Computed values

[PET-OMat-S (machine-learned potential)] Au₂AgSn (space group P6̄m2, No. 187), (112̄0) surface plane, 4.2 Å thick: specific surface energy = 0.6 J m-2
[MACE-MPA-0+D3(BJ) (machine-learned potential)] ordered Ga₀.₆Al₀.₄As (space group R3m, No. 160), (112̄0) surface plane, 8.1 Å thick: specific surface energy = 0.8 J m-2
[PBE] GaAlSbBi (space group R3m, No. 160), (112̄0) surface plane, 9.0 Å thick: specific surface energy = 0.4 J m-2
[PBEsol] YSn3 (space group Pm-3m), (111) surface, 8.0 Å film (remark: doubtful: it includes the strain energy of another functional's geometry): specific surface energy = 0.4 J m-2
[PBE] Ag (space group Fm-3m), (311) surface, 12.5 Å film: specific surface energy = 0.8 J m-2 [experiment: Ag (Fm-3m): mean surface energy 1.14 J/m² (crystal-vapour)]
[LDA] AgFeAs (space group P4/nmm, No. 129), (0 0 1) surface plane, 12.2 Å thick (remark: doubtful): specific surface energy = 1.0 J m-2
[SevenNet-0 (machine-learned potential)] In₅N₂P₂As (space group I4̄m2, No. 119), (1 0 0) surface plane, 5.9 Å thick: specific surface energy = 0.5 J m-2
[r2SCAN+SOC] TlBi (space group F-43m), (110) surface, 19.4 Å film (remark: doubtful: it includes the strain energy of another functional's geometry): specific surface energy = 0.2 J m-2
[LDA] B4 magnesium oxide, (101̄0) surface plane, 11.5 Å thick (remark: doubtful: it includes the strain energy of another functional's geometry): specific surface energy = 1.6 J m-2 [experiment: MgO (Fm-3m): mean surface energy 1.2 J/m² (approximate experimental value)]
[PET-OMat-S (machine-learned potential)] cupric oxide (space group P4₂/mmc, No. 131), (1 0 1) surface plane, 10.1 Å thick: specific surface energy = 0.7 J m-2
[PBE] tetragonal hafnia, (1 0 0) surface plane, 3.6 Å thick (remark: doubtful: it includes the strain energy of another functional's geometry): specific surface energy = 0.8 J m-2
[PET-OMat-S (machine-learned potential)] CoAg (space group R3̄m, No. 166), (101̄0) surface plane, 4.7 Å thick: specific surface energy = 1.0 J m-2
[SevenNet-0 (machine-learned potential)] Li₂ClF (space group P4/mmm, No. 123), (1 1 0) surface plane, 7.1 Å thick: specific surface energy = -0.1 J m-2
[PBEsol] PtSTe (space group P3m1, No. 156), (112̄0) surface plane, 5.8 Å thick: specific surface energy = 0.9 J m-2
[PET-MAD-S 1.6 (machine-learned potential)] Zr2CN (space group P4/mmm), (110) surface, 6.9 Å film: specific surface energy = 1.7 J m-2
[MACE-MPA-0 (machine-learned potential)] MnFeNi (space group I4mm, No. 107), (1 1 0) surface plane, 3.4 Å thick: specific surface energy = 2.0 J m-2
[r2SCAN+D3(BJ)] β-silicon nitride, (0001) surface plane, 4.4 Å thick (remark: doubtful: it includes the strain energy of another functional's geometry): specific surface energy = 3.4 J m-2 [experiment: Si3N4 (phase not stated): mean surface energy 1.8 J/m² (powder, clean, not oxidised)]
[PBE] L10 TiGa (space group P4/mmm), (110) surface, 9.8 Å film (remark: doubtful: it includes the strain energy of another functional's geometry): specific surface energy = 1.4 J m-2
[LDA] cuprite-type Ag2O (space group Pn-3m), (111) surface, 5.4 Å film: specific surface energy = 0.8 J m-2
[PBEsol] Ta₃WMo₂ (space group Amm2, No. 38), (0 1 0) surface plane, 8.0 Å thick: specific surface energy = 3.6 J m-2
[WC] Ni2In3 (space group P-3m1), (0001) surface, 21.1 Å film (remark: doubtful: it includes the strain energy of another functional's geometry): specific surface energy = 1.2 J m-2
[r2SCAN] Li₃In (space group Fm3̄m, No. 225), (1 1 0) surface plane, 4.7 Å thick (remark: doubtful: it includes the strain energy of another functional's geometry): specific surface energy = 0.6 J m-2
[r2SCAN] rock-salt cadmium oxide, (0 0 1) surface plane, 11.8 Å thick: specific surface energy = 0.8 J m-2 [experiment: CdO (Fm-3m): mean surface energy 0.5 J/m² (rough surface enthalpy from heat of dissolution of powder, heat of solution calorimetry)]
[PET-MAD-S 1.6 (machine-learned potential)] PbSnSTe (space group Pmmn, No. 59), (1 0 0) surface plane, 8.7 Å thick: specific surface energy = 0.2 J m-2